DFT results

(110) face of molybdenum with a half monolayer of atomic oxygen adsorbed in threefold hollow positions (2×1 periodicity), reaction SiMe3(NMe2) → C5H14NSi* + H* (by C-H scission, on the surface's metal atoms; SiMe3(NMe2) = (dimethylamino)trimethylsilane), supercell area of 1.12 nm² | r2SCAN+rVV10 | C–H separation at the saddle point for the bond that breaks 1.98 Å | minimum possible magnitude of the transition state's imaginary frequency 345 cm^-1 | zero-point energy correction to the transition-state energy relative to the separated reactants -0.11 eV
amorphous In-Ga-O with In:Ga = 1:5, O atom (neighbours Ga at 1.83 Å (which has 4 O), Ga at 1.88 Å (4 O), Ga at 2.14 Å (5 O)), quenched structure 2, no defects | HSE06 ΔSCF on r2SCAN geometries (remark: not checked against measurements; a learned potential made the glass) | ΔE_B(O 1s) with respect to the pristine-film O average 0.12 eV
perovskite SrTiO3 with 1 Na for Sr and 1 F for O in 4 formula units, lowest arrangement found, stress-free, space group Cm, pseudocubic axes a ≤ b ≤ c | r2SCAN+rVV10 (remark: not checked against measurements; omits the quantum motion that keeps real SrTiO3 non-polar; includes local shifts around the defects) | average Ti polar off-centering along a 0.081 Å | average Ti polar off-centering along b 0.000 Å | mean Ti polar displacement along the c axis 0.092 Å
an O vacancy with added NH near the interface of amorphous HfO2 on amorphous InGaZn4O7, 0.2 Å into the amorphous HfO2 from interface 1 | DFT-HSE06 (remark: one site in one model; shallow levels aren't counted; the passivant doesn't stay bonded at the defect; includes a wider rearrangement of the stack) | stable charge state at the VBM of amorphous InGaZn4O7 4 e | stable charge state with the Fermi level at the conduction band minimum of a-InGaZn4O7 0.00 e
alpha-quartz SiO2 [P3221], vacancy of O, charge 0, atom: O with 2 Si at 1.61 Å, 3.5 Å from the defect | DFT-r2SCAN (remark: the vacancy's electrons may be shared out unevenly) | ground-state partial charge on oxygen from Bader analysis -1.61 e | change in O Bader charge relative to the perfect crystal 0.01 e
N solute at the Σ9(114)[1-10] STGB in fcc Ir, 1 solute atom per 1.25 nm² | DFT-r2SCAN (remark: not checked against measurements; the parted cell's thin grains changed as it relaxed) | energy change on moving the solute from an interstitial site in bulk Ir to its most stable site on either fracture surface -3.42 eV
zinc-blende InAs [F-43m], Be on In's site | r2SCAN+rVV10 | Bader charge of the Be atom in charge state -1 1.57 e
hydroxylated monoclinic ZrO2(-111), with 2.3 terminal OH, 2.3 bridging OH and 2.3 H2O per nm², etch step *Zr + *OH + HF(g) → *Zr-F + H2O(g) (HF turning OH into H2O), in-plane cell area of 1.33 nm² | r2SCAN+rVV10 | vibrational zero-point correction to ΔE_ads of the unreacted molecule 0.08 eV | vibrational zero-point energy of the separated products relative to that of the separated reactants -0.01 eV
a-InGaZnO4 model prepared by cooling at 3 K/ps, O atom (bonded to 1 In, 2 Ga and 1 Zn; 3.00 Å from the defect) at interstitial H (charge +1; as a hydroxyl; nearest metals Ga at 2.5 Å, Ga at 2.5 Å, In at 2.7 Å, In at 2.7 Å and In at 3.0 Å) | DFT-r2SCAN (remark: not checked against measurements; a learned potential made the glass; without the cell's charged background, about 0.2 eV higher per unit of positive charge; with the core hole its sign may differ) | ΔE_B(O 1s, initial state) with respect to the pristine-film O average 0.14 eV | defect-induced initial-state shift in the O 1s binding energy of the same atom 0.15 eV
Si(111), with one F on each top Si atom, etch step (*Si)3SiF + CF3(g) → (*Si)2SiF(CF3) + *Si• (CF3• breaking the Si-Si back bond), 1.15 nm² cell | RPBE//r2SCAN+rVV10 (remark: r2SCAN+rVV10 missed its lab check on barriers; its electronic state is in doubt; semilocal DFT tends to lower or remove radicals' barriers) | reverse activation energy from an intermediate 0.81 eV
N dangling bond (backed by three Ga) with added F near the interface of Al2O3 on GaN(0001), depth 1.3 Å in the GaN, N-polar (000-1) face against Al2O3, interface 2 | DFT-HSE06 (remark: one site in one model; the site was built around H, so may be tight; a lower structure may be missing; not checked against measurements) | binding energy (positive if bound) relative to interstitial F 5.1 Å into the GaN (Fermi level at the VBM of GaN) 2.13 eV
OH-terminated amorphous HfO2 (6.7 OH nm⁻²), reaction O-H* + Hf(MeCp)2Me(OMe) → O-Hf(MeCp)2(OMe)* + CH4 (Hf(MeCp)2Me(OMe) = methoxo(methyl)bis(methylcyclopentadienyl)hafnium) at a full inhibitor layer of aniline (bound by aniline + OH* → C6H6N* + H2O; 4.2 per nm²), less one molecule per cell,, supercell area of 1.19 nm² | optB88-vdW//r2SCAN+rVV10 (remark: not checked against measurements; a surface atom is drawn up, over an unknown barrier; an unconfirmed saddle; one patch of a glass that a learned potential made) | apparent barrier (transition state vs. separated reactants) 1.19 eV | E_a from the adsorbed state 2.32 eV | shift of the transition-state energy by the inhibitor, inhibited less uninhibited surface, each at its best site 1.84 eV